PBEsol on r²SCAN geometries run on Au on Zr's site in amorphous ZrB2, mean over sites (remark: not checked against measurements; a learned potential made the glass; some hops end in hardly any well; some hops differ from the host atom's; only 2 sites gave a value; sites were chosen for an easy hop of the host's atom) finished: activation energy of the vacancy hop relative to Zr's own (barrier difference less binding) = -0.69 eV